binary-encounter-Bethe (BEB) theory on G0W0 levels//ωB97X-D3(BJ) predicts that gaseous TiBr4 (name: titanium tetrabromide) (remark: not checked against measurements) has a total electron ionization (EI) cross-section maximum of 20.1 Å² and an incident electron energy at maximum ionization cross section of 63 eV.
ωB97X-D3(BJ) gives the reactant complex (RC) of the protolysis Ti(CH$_{3}$O)I$_{3}$(g) + CH$_{3}$OH(g) → Ti(CH$_{3}$O)$_{2}$I$_{2}$(g) + HI(g) (singlet) a relative entropy at 298 K and 1 bar (vs. separated reactants) of -156.0 J/(mol K) and a Hirshfeld fragment charge (first reactant) of -0.19 e.
DFT (r2SCAN) predicts that interstitial Na in amorphous NbN (relaxed from the largest voids, mean over sites) (remark: a learned potential made the glass) has a Na Bader charge at the local minimum of 0.80 e, an atoms-in-molecules (AIM) volume of Na at its stable site of 6.5 Å3, an atomic magnetic moment of Na at a local energy minimum of 0 μ_B and a nearest-neighbor distance of Na in the relaxed structure of 2.18 Å.
rev-vdW-DF2 predicts that adsorbed cyclo[C(CH$_{2}$CH$_{3}$)(SiI$_{3}$)CHCHCHCH] → adsorbed ethylcyclopentadienyl + adsorbed SiI$_{3}$ on NiSi(010), Ni/Si-terminated, axes b < a < c (remark: not checked against measurements; an adsorbate has partly split) has a ΔE$_{rxn}$ (species adsorbed separately) of -1.73 eV.
DD-r2SCAN predicts that Au$_\text{Ga}$ in zinc blende GaAs (net spin 2 μB at charge 0 and 1 μB at charge -1) (remark: the spin is unsure; such values missed their lab check) has a reorganization energy in charge state 0, from the optimized geometry of charge state -1 of 0.10 eV, an electron–phonon coupling strength (Huang–Rhys factor) in charge state 0, from the geometry of charge state -1 of 8.4, a ħω_eff, charge state q = 0, along the 0/-1 configuration coordinate of 11 meV, a reorganization energy in charge state -1, from the optimized geometry of charge state 0 of 0.11 eV, an electron–phonon coupling strength (Huang–Rhys factor) in charge state -1, from the geometry of charge state 0 of 8.7 and a ħω_eff, charge state q = -1, along the 0/-1 configuration coordinate of 11 meV.
rev-vdW-DF2 predicts that an ordered monolayer of the amine C10H6F17N (R-NH2 → RNH2*, R = 1H,1H,2H,2H-perfluorodecyl) on pristine Pd(111) (remark: this kind of calculation missed its lab check; r2SCAN+rVV10's magnetism here may be an artefact) has an optimal packing density among 2.54, 3.05 and 3.81 (lowest energy per molecule) of 2.54 molecules/nm².
G0W0@ωB97X-D3(BJ)//ωB97X-D3(BJ) predicts that gaseous ReOCl3 (name: trichlorooxorhenium) (remark: not checked against measurements) has a binding energy of occupied level 7, counted from the highest, with levels of like energy grouped of 13.8 eV, a binding energy of occupied level 8, counted from the highest, with levels of like energy grouped of 14.6 eV, a binding energy of occupied level 9, counted from the highest, with levels of like energy grouped of 14.6 eV, a binding energy of occupied level 10, counted from the highest, with levels of like energy grouped of 14.9 eV, a binding energy of occupied level 11, counted from the highest, with levels of like energy grouped of 15.1 eV and a binding energy of occupied level 12, counted from the highest, with levels of like energy grouped of 15.4 eV.
HSE06 ΔSCF gives a Ga atom (bonded to 3 N at 1.97 to 2.08 Å and 1 Ga at 2.67 Å; 1.8 Å from the defect's centre; 0.9 Å into the GaN from the interface at the Ga face (0001) of GaN) at an N vacancy (charge -1; 1.6 Å into the GaN from the interface at the Ga face (0001) of GaN) in a stack of fully strained Al$_{0.25}$Ga$_{0.75}$N on (0001) GaN (remark: atoms' shifts narrowly missed their lab check; one small model of the interface; the alloy is an ordered stand-in) a Ga 2p binding energy shift referenced to the average in the interior of defect-free GaN of -0.79 eV.
DFT (r2SCAN) predicts that an In atom (with a share of the trapped electrons; neighbours O at 2.14, 2.22, 2.24 and 2.46 Å; nearest metal Zn at 2.69 Å; 2.37 Å from the defect) at an O vacancy (charge 0; the missing O was bonded to 1 In and 3 Zn; nearest metals Zn at 1.7 Å, In at 2.4 Å, Zn at 2.4 Å, Zn at 2.7 Å and Zn at 3.0 Å) in a-In-Zn-O (cation ratio In:Zn = 1:2) (remark: a learned potential made the glass) has a gain ΔN$_{s}$ in sphere-integrated s-state occupation, referenced to the same atom in the defect-free system of 0.14.
harmonic transition-state theory on optB88-vdW//rev-vdW-DF2 predicts that the reaction EtCpH* → (EtCp)* + H* on Si-terminated NiSi2(111) precovered with 13.0 Si per nm² (1.15 nm² cell, EtCpH: 1-ethylcyclopentadiene) (remark: the same calculation in rev-vdW-DF2 missed its lab check on clean surfaces' barriers; the surface itself rearranges; the barrier may be too high, as the path starts above the reactants' lowest state) has a log10(k$_{1}$/s⁻¹), forward step, T = 200 °C of -0.8, a log10(k$_{1}$/s⁻¹), forward step, T = 300 °C of 1.9 and a log10(k$_{1}$/s⁻¹), forward step, T = 400 °C of 3.8.
PBE0-D3(BJ)//ωB97X-D3(BJ) predicts that gaseous V(NtBu)H3 (name: (tert-butylimido)trihydridovanadium) (remark: not checked against measurements; lacks the spin-orbit correction) has an adiabatic ionisation energy to the rearranged cation of 6.13 eV.
r2SCAN+rVV10//rev-vdW-DF2 gives the reaction Ru(EtCp)(dmpd)* → Ru(dmpd)* + (EtCp)* on Ru(10-15) precovered with 5.9 CO per nm² (1.69 nm² cell, dmpd: 2,4-dimethylpentadienyl) (remark: the same calculation in rev-vdW-DF2 missed its lab check on clean surfaces' barriers; no saddle was found on the path) an activation energy along the proposed path, from the adsorbed reactant of 0.22 eV.
r2SCAN + T-matrix and Boltzmann transport gives C$_\text{i}$ in cubic InP [F$\bar{4}$3m] (charge +2, no free-carrier scattering) (remark: this method missed its lab check on dopants that give free carriers; the defect's scattering is probably a little low) a critical defect concentration for a 10% drop in κ$_{L}$ at 300 K of 4.1e+17 per cm³ and a critical defect concentration for a 50% drop in κ$_{L}$ at 300 K of 1e+19 per cm³.
r2SCAN+rVV10 predicts that a free-standing (100) film of 6 cation layers cut from rutile (P42/mnm) GeO2 (2×2 cell, with 3 HF taken up on each face per 51 Å² cell) (remark: not checked against measurements; sensitive to the arrangement of H) has a magnitude of the vacuum-level offset between the two faces of 0.53 eV and an ionization energy shift with respect to the bare film (referenced to the bulk band edge, average of both faces) of -0.46 eV.
r2SCAN+rVV10 gives an N atom (in C2H10N3Si; bonded to 2 C and Si) of the adsorbed product of the step N-SiH(NMe2)2* + N2H4 → N-SiH(NMe2)(NHNH2)* + HNMe2 (earlier: SiH(NMe2)3 binds at N-H and loses NMe2 as HNMe2) on β-Si$_{3}$N$_{4}$(0001) surface with 6.0 NH$_{2}$ and 6.0 NH groups per nm² (coverage 0.67 per nm²) (remark: the product may have lower forms) a d_N-C of 1.45 Å, a d_N-Si of 1.73 Å and a z coordinate relative to the highest non-hydrogen atom of the slab without adsorbate of 2.7 Å.
optB88-vdW//rev-vdW-DF2 gives the dissociation of adsorbed Rh(CH$_{2}$CHCH$_{2}$)$_{3}$ to adsorbed Rh(CH$_{2}$CHCH$_{2}$)$_{2}$ and CH$_{2}$CHCH$_{2}$ on the Rh(111) surface with CO preadsorbed at a coverage of 7.6 nm⁻² (1.57 nm² cell) (remark: the same calculation in rev-vdW-DF2 missed its lab check on clean surfaces' barriers; an adsorbed state may be short-lived; the path may rise further; only an estimate, as no saddle converged) an E$_{TS}$ − E$_{IS}$, with the adsorbed reactant as initial state of 0.34 eV.